Computed values

| Formula | Case | Functional | Remark | Result |
|---|---|---|---|---|
| SiH4* → SiH3* + H* on Ir(211) precovered with 14.6 F/nm² | periodic surface cell of 1.09 square nanometres | harmonic transition-state theory on optB88-vdW//rev-vdW-DF2 | the same calculation in rev-vdW-DF2 missed its lab check on clean surfaces' barriers; the layer rearranges into a lower form than its reference; it may split as it lands; the layer has a lower arrangement that the search missed; counts from the reactant's rearranged layer; the top may be too high, as its layer is in a higher form than the reactant's; the barrier may be too low, as DFT didn't follow the whole path | log10 of the forward rate constant in s⁻¹ at 200 °C 2.4; log10 of the forward rate constant in s⁻¹ at 300 °C 4.1; log10 of the forward rate constant in s⁻¹ at 400 °C 5.4 |
| reaction RhCp(CO)2* → RhCp(CO)* + CO* on Rh(100) | - | harmonic transition-state theory on optB88-vdW//rev-vdW-DF2 | the same calculation in rev-vdW-DF2 missed its lab check on barriers; an adsorbate's ring lies on the surface, and has nearly left its metal | log10 of the forward rate constant in s⁻¹ at 200 °C 11.4; log10 of the forward rate constant in s⁻¹ at 300 °C 11.7; log10 of the forward rate constant in s⁻¹ at 400 °C 11.9 |
| HCOOH* → COOH* + H* step on the (0001) facet of Ru precovered with 1.3 DMBD per nm² | 1.59 nm² cell, dmbd: 2,3-dimethylbutadiene | harmonic transition-state theory on r2SCAN+rVV10//rev-vdW-DF2 | the same calculation in rev-vdW-DF2 missed its lab check on clean surfaces' barriers | log10 of the forward rate constant in s⁻¹ at 200 °C 12.2; log10 of the forward rate constant in s⁻¹ at 300 °C 12.3; log10 of the forward rate constant in s⁻¹ at 400 °C 12.3; common logarithm of the rate constant of the back reaction in s⁻¹ per site, at 300 °C and unit coverages 2.3 |